{"formula": "Ti4O5", "sg": "I4/m", "xc": "MGGAC", "density of electronic states g(E) within roughly 0.4 eV on either side of the Fermi level [states/eV per atom]": 0.481}
{"formula": "InTa3B2", "sg": "P6_3/mmc, #194", "xc": "DFT-HSE06", "density of electronic states g(E) within roughly 0.4 eV on either side of the Fermi level [states/eV per atom]": 0.228}
{"formula": "GaPt2Si", "sg": "P2_1/m, #11", "case": "neutral gallium self-interstitial, simulation box of 32 atoms", "xc": "r²SCAN+SOC", "density of electronic states g(E) within roughly 0.4 eV on either side of the Fermi level [states/eV per atom]": 0.209}
{"formula": "ordered CaZn2In0.5Ga1.5", "sg": "C222, #21", "case": "substitutional tin on the zinc site (site 1 of 3), substituted fraction x = 1/12", "xc": "optB88-vdW", "density of electronic states g(E) within roughly 0.4 eV on either side of the Fermi level [states/eV per atom]": 0.308}
{"formula": "SrZn2", "sg": "P6/mmm", "xc": "DFT-r2SCAN", "density of electronic states g(E) within roughly 0.4 eV on either side of the Fermi level [states/eV per atom]": 0.667}
{"formula": "Mo7TaN8", "sg": "Cm, #8", "case": "substitutional carbon on the nitrogen site (site 5 of 6), substituted fraction x = 1/16", "xc": "DFT-HSE06", "remark": "doubtful: the cell isn't fully relaxed", "density of electronic states g(E) within roughly 0.4 eV on either side of the Fermi level [states/eV per atom]": 0.284}
{"formula": "ordered CaNbSn0.5Ge0.5", "sg": "Cmcm, #63", "xc": "HISS", "density of electronic states g(E) within roughly 0.4 eV on either side of the Fermi level [states/eV per atom]": 0.466}
{"formula": "V2Pd5", "sg": "C2/c", "xc": "TASK", "density of electronic states g(E) within roughly 0.4 eV on either side of the Fermi level [states/eV per atom]": 0.852, "spin polarization near the Fermi level [%]": 50.82, "largest atomic spin magnetic moment [μ_B]": 2.109}
{"formula": "Sn3NiIr2Sc3", "sg": "P31m, #157", "case": "neutral scandium-on-iridium antisite defect, simulation box of 27 atoms", "xc": "DFT-PBEsol", "density of electronic states g(E) within roughly 0.4 eV on either side of the Fermi level [states/eV per atom]": 0.435}
{"formula": "CoRu5Sc6", "sg": "Immm, #71", "xc": "HISS", "density of electronic states g(E) within roughly 0.4 eV on either side of the Fermi level [states/eV per atom]": 0.457}
{"formula": "Ta12Sn3Au", "sg": "Fm-3", "xc": "DFT-HSE06", "density of electronic states g(E) within roughly 0.4 eV on either side of the Fermi level [states/eV per atom]": 0.808, "mixing energy relative to Ta3Sn and Ta3Au in the Pm-3n structure [meV/atom]": 19.65}
{"formula": "CuPt4Se8", "sg": "R-3m, #166", "case": "substitutional sulfur on the selenium site (3-fold site), substituted fraction x = 1/16", "xc": "HSE03", "density of electronic states g(E) within roughly 0.4 eV on either side of the Fermi level [states/eV per atom]": 0.181}
{"formula": "NbCrCN", "sg": "P4/mmm, #123", "xc": "DFT-PBEsol", "density of electronic states g(E) within roughly 0.4 eV on either side of the Fermi level [states/eV per atom]": 0.384, "largest atomic spin magnetic moment [μ_B]": 2.146}
{"formula": "Mg3Ru3Ga2B", "sg": "P31m", "xc": "DFT-HSE06", "density of electronic states g(E) within roughly 0.4 eV on either side of the Fermi level [states/eV per atom]": 0.303}
{"formula": "Ga2CuBa8", "sg": "C2/m, #12", "case": "substitutional potassium on the barium site (next to 1 Cu and 3 Ga), dopant: K, 6.25%", "xc": "DFT-r2SCAN", "density of electronic states g(E) within roughly 0.4 eV on either side of the Fermi level [states/eV per atom]": 0.957}
{"formula": "Co5Se8", "sg": "I-4m2, #119", "case": "neutral cobalt vacancy (6-fold site), simulation box of 26 atoms", "xc": "DFT-HSE06", "density of electronic states g(E) within roughly 0.4 eV on either side of the Fermi level [states/eV per atom]": 0.272}